DFT results

| Compound | Space group | System | Functional | Workfunction [eV] |
|---|---|---|---|---|
| Nb6 O1 (0 0 1) surface | C2/m, #12 | O-terminated, with 2 Nb beneath | r2SCAN | 4.29 |
| Ga1 Mg2 Ni3 (0001) surface | R3̄m, #166 | Mg-terminated, with 3 Ni beneath | r2SCAN | 3.25 |
| Ge4 La1 Rh6 (0001) surface | P6̄m2, #187 | LaRh₃Ge-terminated, with Rh₃Ge₃ beneath | r2SCAN | 3.69 |
| As2 Cr1 Ti1 (0001) surface | P3̄m1, #164 | terminated by a half layer of Cr, with As beneath | r2SCAN | 3.68 |